HfNbO4 [P-4m2], +3.6% uniaxial strain along [001] / PET-OMAD-S (machine-learned potential) / volume: 10.8 Å³ per atom
Ba2CaCr10Cd [Immm] / DFT (PBE) / largest spin moment on one atom: 3.010 μB